Crystal	Case	Theory	Remark	Lower bound of log10 of the TiSi<sub>2</sub>(001)-to-SiO<sub>2</sub> uptake-rate ratio at 250 °C	Lower bound of log10 of the TiSi<sub>2</sub>(001)-to-SiO<sub>2</sub> uptake-rate ratio at 350 °C	Upper limit of the base-10 logarithm of the uptake rate on TiSi<sub>2</sub>(001) relative to SiO<sub>2</sub> at 250 °C	Upper limit of the base-10 logarithm of the uptake rate on TiSi<sub>2</sub>(001) relative to SiO<sub>2</sub> at 350 °C
bare C54-TiSi<sub>2</sub>(001) vs. a-SiO<sub>2</sub> (4.1 OH/nm²)	initial uptake of tricarbonyl(trimethylenemethane)ruthenium after the inhibitor pyridine (100 Pa; a full layer wherever it stays), under 10 Pa of precursor	transition-state theory on optB88-vdW//r2SCAN+rVV10 (no better than guessing on published processes)	r2SCAN+rVV10 missed its lab check on sticking probabilities; first steps on ideal surfaces, not a film's selectivity; one patch of a glass that a learned potential made; the limits are for a further step that takes 1 s or no time; the reference surface relaxed to a lower form; the slab has a lower form; this approach missed its lab check on selectivity; uptake on TiSi2(001) is rough	-19.1	-16.1	-16.9	-12.2